Formula	Symmetry	Case	Method	Remark	Energy of formation [eV]
Ge₂Si₅C₅Sn₂	R3m	neutral interstitial copper, relative to the pure elements, supercell of 42 atoms	SevenNet-l3i5 (machine-learned potential)	-	1.4
Al₂Cu₂NbTa	Amm2	neutral niobium-on-aluminum antisite defect (next to 2 Al, 4 Cu, 3 Nb and 3 Ta), relative to the pure elements, supercell of 36 atoms	r²SCAN+SOC	doubtful: it includes the strain energy of another functional's geometry	1.7
Ti5Al2CN2	R-3m	neutral C vacancy, 40-atom cell, from the pure elements	DFT-PBEsol	-	3.0
VMo₂Se₂Te₄	P3m1	neutral selenium-on-tellurium antisite defect (site 1 of 4), relative to the pure elements, supercell of 36 atoms	rMS-RPBEl	doubtful: it includes the strain energy of another functional's geometry	-0.5
RhLaSi₃	I4mm	neutral rhodium vacancy defect, relative to the pure elements, supercell of 25 atoms	SevenNet-l3i5 (machine-learned potential)	-	2.9
Al₇Mg₂Ba₃	C2/m	neutral magnesium vacancy defect, relative to the pure elements, supercell of 36 atoms	MACE-MPA-0 (machine-learned potential)	-	0.9
InLi₂RbCl₆	R-3	neutral interstitial hydrogen, relative to the pure elements, supercell of 30 atoms	MACE-MPA-0 (machine-learned potential)	-	1.2
AlPtLaSi₂	I4mm	neutral native lanthanum interstitial, relative to the pure elements, supercell of 45 atoms	hybrid DFT (HSE06)	doubtful: it includes the strain energy of another functional's geometry	4.4
Ni₂MnSc₂	C2/m	neutral manganese vacancy defect, relative to the pure elements, supercell of 30 atoms	BEEF-vdW	doubtful: it includes the strain energy of another functional's geometry	1.3
SnPdBaSi₂	I4mm	neutral palladium-on-silicon antisite defect, relative to the pure elements, supercell of 25 atoms	TM	doubtful: it includes the strain energy of another functional's geometry	0.2
Ag₄SrGe₂	P2/m	neutral native silver interstitial, relative to the pure elements, supercell of 28 atoms	BLYP	doubtful: it includes the strain energy of another functional's geometry	2.6
CuLa₃N₃	P4/mmm	neutral nitrogen vacancy defect (next to 1 Cu), relative to the pure elements, supercell of 28 atoms	DFT-PBEsol	-	2.8